With DFT-LDA, we obtain for bcc elemental iron a density of states within about 0.2 eV of the Fermi level of 0.956 states/eV per atom, a mean Fermi velocity of 4.099 10⁵ m/s, a spin polarisation near the Fermi level of 44.99 % and a largest spin moment on one atom of 2.153 μB. As measured, it has an ordered moment of 2.22 μB (bcc, for Fe, polarised neutron diffraction).

Calculations on a (100)-oriented gamma''-NbNi3 surface (5.4 Å film) with GGA-PBEsol yield a density of states within about 0.2 eV of the Fermi level of 1.165 states/eV per atom.

With DFT-LDA, we obtain for a two-dimensional structure of PbTl2GeTe2 (space group R3m) (2 layers) a density of states within about 0.2 eV of the Fermi level of 0.085 states/eV per atom.

With GGA-PBEsol, we obtain for a (10-10)-oriented hcp hafnium metal surface (13.7 Å film) a density of states within about 0.2 eV of the Fermi level of 1.167 states/eV per atom.

With GGA-PBE, we obtain for a (010)-oriented MoGeO4 surface (space group Cmmm) (13.4 Å film) (remark: not the ground state; doubtful) a density of states within about 0.2 eV of the Fermi level of 0.349 states/eV per atom and a spin polarisation near the Fermi level of 61.90 %.

Calculations on the (010) surface of IrPt (space group Pmmn) (9.6 Å film) with GGA-PBEsol yield a density of states within about 0.2 eV of the Fermi level of 1.524 states/eV per atom.

Calculations on a (10-10)-oriented NiAs-type SnCu surface (7.1 Å film) with DFT-LDA yield a density of states within about 0.2 eV of the Fermi level of 0.502 states/eV per atom.

With optB88-vdW, we obtain for a (100)-oriented RhCo surface (space group Pmmn) (7.8 Å film) a density of states within about 0.2 eV of the Fermi level of 1.722 states/eV per atom, a spin polarisation near the Fermi level of -16.14 % and a largest spin moment on one atom of 1.804 μB.

With r²SCAN, we obtain for a two-dimensional structure of 4Ha-niobium(IV) selenide (4 layers) a density of states within about 0.2 eV of the Fermi level of 0.838 states/eV per atom.

With WC, we obtain for a (100)-oriented C54-titanium disilicide surface (3.6 Å film) a density of states within about 0.2 eV of the Fermi level of 0.630 states/eV per atom.

Calculations on the (001) surface of beta-MoB (space group Cmcm) (9.2 Å film) with GGA-PBEsol yield a density of states within about 0.2 eV of the Fermi level of 0.646 states/eV per atom.

Calculations on a (100)-oriented YFe2Si2 surface (space group I4/mmm) (5.9 Å film) with GGA-PBE (remark: doubtful) yield a density of states within about 0.2 eV of the Fermi level of 1.177 states/eV per atom.